the product complex of the gas-phase protolysis WH2Cp2 + N2H4 → WH2(NH2NH)Cp + CpH, singlet
functional: ωB97X-D3(BJ)
W-C bond length (bond that breaks during the reaction): 2.23 angstrom
Mayer bond order for the tungsten–carbon bond that undergoes cleavage in the reaction: 1.63
H-N bond length (bond that breaks during the reaction): 2.57 angstrom
Mayer bond order for the hydrogen–nitrogen bond that undergoes cleavage in the reaction: 0.00
W–N separation for the bond created by the reaction: 2.12 angstrom
Mayer bond order (MBO) of the W–N bond created during the reaction: 1.42

gaseous WCp2⁺, quartet, cation of: bis(cyclopentadienyl)tungsten
functional: ωB97X-D3(BJ)
distance between the central W atom and a coordinating C atom: 2.321 angstrom
∠Cp–W–Cp: 180 degrees

ligand-exchange pathway from WF6 + Zn(C2H5)2 to W(C2H5)F5 + Zn(C2H5)F in the gas phase
functional: ωB97X-D3(BJ)
d(W–C) of the new bond in the first product: 2.11 angstrom
Mayer bond order (MBO) of the newly formed W–C bond in the first product: 1.07
Hirshfeld partial charge on the W atom of the first product: 0.92 e
r(Zn–F) for the bond formed in the second product: 1.76 angstrom
Mayer bond order (MBO) of the newly formed Zn–F bond in the second product: 0.79
q_Hirshfeld(Zn) in product 2: 0.56 e

transition state of the gas-phase ligand exchange WH2Cp2 + AlH3 → WH3Cp + AlH2Cp, step 1 of 2 on the singlet surface
functional: ωB97X-D3(BJ)
W-C bond length (bond that breaks during the reaction): 2.20 angstrom
Mayer bond order for the tungsten–carbon bond that undergoes cleavage in the reaction: 2.52
Al-H bond length (bond that breaks during the reaction): 1.61 angstrom
Mayer bond order for the aluminum–hydrogen bond that undergoes cleavage in the reaction: 0.70
W–H separation for the bond created by the reaction: 2.39 angstrom
Mayer bond order (MBO) of the W–H bond created during the reaction: 0.19